First-principles data

| crystal | case | method | remark | integrated IR absorption intensity per cell, polarised along the surface normal [km/mol] |
|---|---|---|---|---|
| α-cristobalite SiO2(101) surface with 4.9 single silanol groups per nm² | band of the rock of CH3 bonded to Si (the highest in wavenumber of 3 such; 3 modes per cell) at the reacting site before the step O-SiMe3* + Si2Cl6 → O-Si(SiCl3)Cl2* + SiMe3Cl (earlier: SiMe3(NMe2) binds at O-H and loses NMe2 as HNMe2; SiCl3 = trichlorosilyl), supercell cross-section 1.6 nm² | rev-vdW-DF2 | not checked against measurements | 23 |